Crystal; Space group; Method; Shear modulus [GPa]; Young's modulus [GPa]; Poisson ratio; Density [g/cm³]; Hydrostatic bulk modulus [GPa]; Universal anisotropy index
Ni2Rh; Immm; r2SCAN; 109; 283; 0.29; 10.3; 229; 0.71